- MnZnSb2O7 in C2, #5: HSEsol largest on-site spin moment 4.570 μB
- Pd3Rh3SbBi5 in Cm, +2.4% uniaxial strain along [010]: DFT-LDA mean density of states in a window of roughly ±0.4 eV centred on EF 0.594 states/eV per atom
- α-tin monoxide, (001) biaxial strain, ε = +0.8%: PBE+D3(BJ) cell length a 3.868 Å, c 4.721 Å, density 6.333 g/cm3, mean nearest-neighbour distance 2.251 Å, minimum first-shell distance around O 2.251 Å, longest O–neighbour distance in the first coordination sphere 2.251 Å; vs experiment: unstrained SnO (P4/nmm): density = 6.45 g/cm³ (given as specific gravity); unstrained SnO (tetragonal PbO (B10) type, P4/nmm): a = 3.804, c = 4.826 Å
- NiCuAl2 in P4/mmm, #123: GGA-PBEsol minimum optical phonon frequency ω_min at the Γ point (imaginary modes negative) 153.9 cm⁻¹
- Ti2NbGe6 in C222, #21, (010) biaxial strain, ε = -2%: TPSS (remark: doubtful) strain energy Es 14.62 meV/atom
- InScAlN3 in P3m1, #156: PET-MAD-S 1.6 (machine-learned potential) cell volume per atom 13.4 Å³/atom
- hcp osmium, +2% strain along [11-20], no Poisson relaxation: DFT-LDA calculated energy gap 0.00 eV; vs experiment: unstrained Os (P63/mmc): band gap = 0 eV (a metal, no gap)
- Li2Pd3Ni3 in Pbam, #55: GGA-PBE calculated lowest unoccupied minus highest occupied band energy on the Brillouin-zone sampling grid (can exceed the band gap, 0 if smaller than 0.1 eV) 0.00 eV
- CdSn5S6 in Pm, #6, +1.5% biaxial (010) strain at constant perpendicular cell length: HSEsol calculated min. direct gap 1.299 eV
- Ta6CN2 in C2/m, #12, (001) biaxial strain, ε = -1.2%: PET-OMat-S (machine-learned potential) cell volume per atom 13.5 Å³/atom
- ZrTi5N6 in C2/m, #12, uniaxial strain ∥ [010]: +1.2%: GGA-PBEsol cell volume per atom 9.8 Å³/atom
- WTaTe4 in P-3m1, #164: rVV10 cell volume per atom 27.4 Å³/atom